Q: What does r2SCAN+rVV10 give for KCuScSe3 (space group Cmcm)?
A: The theoretical density is 4.49 g/cc, the E_coh per atom is 4.19 eV/atom and the electronic density of states at the Fermi level N(E_F) is 0.624 per eV per atom.

Q: What does r2SCAN give for c-Zr3N4 (space group I-43d, no. 220)?
A: The theoretical density is 7.03 g/cc and the E_coh per atom is 6.92 eV/atom.
Experimentally, Zr3N4 (I-43d) has a density of 7.15 g/cm³ (cubic (c-Zr3N4)).

Q: What does r2SCAN give for Ni3ZnB2 (space group C2/m)?
A: The theoretical density is 7.93 g/cc, the energy relative to the most stable decomposition products is -28 meV per atom, the E_coh per atom is 4.93 eV/atom and the electronic density of states at the Fermi level N(E_F) is 0.31 per eV per atom.

Task: estimate the r2SCAN result for NpNiSi2 (space group Cmcm, no. 63).
Answer: theoretical density 8.83 g/cc, energy relative to the most stable decomposition products -56 meV per atom, E_coh per atom 5.35 eV/atom and electronic density of states at the Fermi level N(E_F) 0.47 per eV per atom

Q: What does r2SCAN give for LiYbSb (space group F-43m, no. 216)?
A: The theoretical density is 5.74 g/cc, the energy relative to the most stable decomposition products is 127 meV per atom, the E_coh per atom is 2.98 eV/atom and the electronic density of states at the Fermi level N(E_F) is 0.52 per eV per atom.

Q: What does r2SCAN+rVV10 give for OsC2O2I3 (space group Cm)?
A: The theoretical density is 4.57 g/cc, the energy relative to the most stable decomposition products is 37 meV per atom and the E_coh per atom is 4.74 eV/atom.

Task: estimate the r2SCAN result for PtSn2O6 (space group Pnnm, no. 58) (without spin polarization).
Answer: theoretical density 7.38 g/cc and E_coh per atom 4.63 eV/atom

Task: estimate the r2SCAN+D3 result for H7P3O5Cl2 (space group P1, no. 1).
Answer: theoretical density 1.77 g/cc

Task: estimate the r2SCAN+U result for Sr2CuUO6 (space group P4/mmm, no. 123).
Answer: theoretical density 6.45 g/cc and energy relative to the most stable decomposition products 151 meV per atom

Task: estimate the rev-vdW-DF2 result for Ba2Cu3O4Br2 (space group I4/mmm, no. 139).
Answer: theoretical density 5.05 g/cc, energy relative to the most stable decomposition products 10 meV per atom and electronic density of states at the Fermi level N(E_F) 0.25 per eV per atom

Task: estimate the r2SCAN result for YMn6GaGe5 (space group P-6m2, no. 187).
Answer: theoretical density 7.10 g/cc, energy relative to the most stable decomposition products 41 meV per atom, E_coh per atom 3.81 eV/atom and electronic density of states at the Fermi level N(E_F) 0.55 per eV per atom

Task: estimate the r2SCAN+rVV10 result for Tl2AuTaTe4 (space group I-42m).
Answer: theoretical density 8.67 g/cc and E_coh per atom 3.63 eV/atom

Q: What does r2SCAN give for CuV2O6 (space group P-1, no. 2)?
A: The theoretical density is 3.93 g/cc, the energy relative to the most stable decomposition products is -14 meV per atom and the E_coh per atom is 5.49 eV/atom.

Task: estimate the r2SCAN result for CuFeF6 (space group P4_2nm, no. 102).
Answer: theoretical density 4.06 g/cc and E_coh per atom 3.85 eV/atom

Q: What does r2SCAN give for Li2CN2 (space group I4/mmm, no. 139)?
A: The theoretical density is 1.53 g/cc, the energy relative to the most stable decomposition products is -367 meV per atom and the E_coh per atom is 4.83 eV/atom.
Experimentally, it has a density of 1.51 g/cm³ (tetragonal).

Task: estimate the PBE result for SmBi2O4Cl (space group P4/mmm).
Answer: theoretical density 7.81 g/cc and energy relative to the most stable decomposition products -73 meV per atom